Calculated properties

Formula; System; Method; Remark; Adsorption energy (negative if bound) [eV]
HfBr4 adsorbed on α-cristobalite SiO2(101) with 4.9 × 10¹⁴ single silanols per cm²; coverage 0.61 per nm², intact; RPBE-D3//r2SCAN+rVV10; the same calculation in r2SCAN+rVV10 missed its lab check; -0.67